First-principles data

Task: estimate the SevenNet-l3i5 (machine-learned potential) result for Mg2Zn2S3Te (space group R3m) (+1.5% biaxial strain in the (0001) plane).
Answer: energy relative to the unstrained structure 2.939 meV atom⁻¹ and direction-averaged in-plane stress σ<sub>ip</sub> (positive for tension) 1.294 GPa

Q: What does DFT (r2SCAN) give for monoclinic rubidium lithium thorium oxide (Rb<sub>2</sub>Li<sub>2</sub>ThO<sub>4</sub>) (space group C2/m) (biaxial ε<sub>∥</sub> = +1.5%, (010) plane)?
A: The energy relative to the unstrained structure is 2.821 meV atom⁻¹ and the direction-averaged in-plane stress σ<sub>ip</sub> (positive for tension) is 1.803 GPa.

Task: estimate the DFT (r2SCAN) result for cubic magnesium zinc telluride (Mg<sub>3</sub>ZnTe<sub>4</sub>) (space group P-43m) (biaxial ε<sub>∥</sub> = +1.5%, (111) plane).
Answer: energy relative to the unstrained structure 3.357 meV atom⁻¹ and direction-averaged in-plane stress σ<sub>ip</sub> (positive for tension) 1.087 GPa

Q: What does MACE-MPA-0 (machine-learned potential) give for Cu3Au-type Pd<sub>3</sub>Sn (biaxial ε<sub>∥</sub> = +3%, (110) plane)?
A: The energy relative to the unstrained structure is 21.97 meV atom⁻¹ and the direction-averaged in-plane stress σ<sub>ip</sub> (positive for tension) is 6.871 GPa.

Task: estimate the r2SCAN+D3(BJ)-ATM result for tetragonal indium gallium phosphide (In<sub>4</sub>GaP<sub>5</sub>) (space group I-4) (uniaxial [100] strain of -4.5%, laterally clamped).
Answer: energy relative to the unstrained structure 18.62 meV atom⁻¹ and σ<sub>uniaxial</sub> (tensile > 0) -5.573 GPa

Q: What does DFT (r2SCAN) give for hexagonal barium silver phosphide (BaAgP) (space group P-6m2) (uniaxial [0001] strain of -4.5%, laterally clamped)?
A: The energy relative to the unstrained structure is 16.99 meV atom⁻¹ and the σ<sub>uniaxial</sub> (tensile > 0) is -4.585 GPa.

Q: What does DFT (r2SCAN) give for orthorhombic RuAsP (space group Pmn2<sub>1</sub>) (biaxial ε<sub>∥</sub> = +3%, (001) plane)?
A: The energy relative to the unstrained structure is 34.19 meV atom⁻¹ and the direction-averaged in-plane stress σ<sub>ip</sub> (positive for tension) is 11.11 GPa.

Task: estimate the BKS (force field) result for moganite (SiO<sub>2</sub>) ((010)-plane biaxial strain: +1.5%, cell clamped out of plane) (remark: doubtful).
Answer: energy relative to the unstrained structure 3.553 meV atom⁻¹ and direction-averaged in-plane stress σ<sub>ip</sub> (positive for tension) 3.061 GPa

Q: What does PET-OMAD-S (machine-learned potential) give for hexagonal yttrium niobium nitride (YNbN<sub>2</sub>) (space group P6<sub>3</sub>/mmc) (biaxial ε<sub>∥</sub> = +3%, (0001) plane)?
A: The energy relative to the unstrained structure is 31.39 meV atom⁻¹ and the direction-averaged in-plane stress σ<sub>ip</sub> (positive for tension) is 13.43 GPa.

Task: estimate the AM05 result for trigonal MgGeN<sub>2</sub> (space group P3m1) (uniaxial [0001] strain of -3%, laterally clamped).
Answer: energy relative to the unstrained structure 9.925 meV atom⁻¹ and σ<sub>uniaxial</sub> (tensile > 0) -8.686 GPa

Task: estimate the PET-MAD-S 1.6 (machine-learned potential) result for rhombohedral strontium vanadium oxide (Sr<sub>3</sub>V<sub>2</sub>O<sub>8</sub>) (space group R-3m) (biaxial ε<sub>∥</sub> = +3%, (10-10) plane).
Answer: energy relative to the unstrained structure 12.09 meV atom⁻¹ and direction-averaged in-plane stress σ<sub>ip</sub> (positive for tension) 4.312 GPa

Q: What does DFT (r2SCAN) give for orthorhombic lead cadmium tin selenide (PbCdSn<sub>2</sub>Se<sub>4</sub>) (space group Pmmm) (+2.25% shear deformation between [100] and [010])?
A: The energy relative to the unstrained structure is 0.608 meV atom⁻¹ and the τ is 0.342 GPa.

Q: What does rigid-ion Morse (force field) give for CaGeO<sub>3</sub> perovskite (space group Pnma) (biaxial ε<sub>∥</sub> = -0.75%, (100) plane)?
A: The energy relative to the unstrained structure is 1.670 meV atom⁻¹ and the direction-averaged in-plane stress σ<sub>ip</sub> (positive for tension) is -3.396 GPa.

Task: estimate the MACE-MPA-0 (machine-learned potential) result for trigonal BaLuO<sub>6</sub>I (space group P312) (biaxial ε<sub>∥</sub> = +2%, (0001) plane).
Answer: energy relative to the unstrained structure 8.409 meV atom⁻¹ and direction-averaged in-plane stress σ<sub>ip</sub> (positive for tension) 3.832 GPa

Q: What does GFN1-xTB (tight binding) give for rhombohedral Pb<sub>5</sub>Se<sub>4</sub>Te (space group R-3m) (biaxial ε<sub>∥</sub> = +2%, (0001) plane)?
A: The energy relative to the unstrained structure is 5.792 meV atom⁻¹ and the direction-averaged in-plane stress σ<sub>ip</sub> (positive for tension) is 1.702 GPa.

Task: estimate the PET-OMAD-S (machine-learned potential) result for monoclinic Si<sub>3</sub>C<sub>2</sub> (space group Cm) (biaxial ε<sub>∥</sub> = -1.6%, (001) plane).
Answer: energy relative to the unstrained structure 4.415 meV atom⁻¹ and direction-averaged in-plane stress σ<sub>ip</sub> (positive for tension) -3.547 GPa